{"compound": "zb-ZnS:Mg with Mg on 33.3% of cation sites", "system": "zero pressure, one Zn₃₂Mg₁₆S₄₈ SQS", "method": "r2SCAN+rVV10", "mean net Bader charge of Zn [e]": 0.97, "mean net Bader charge of Mg [e]": 1.67, "mean net Bader charge of S [e]": -1.20}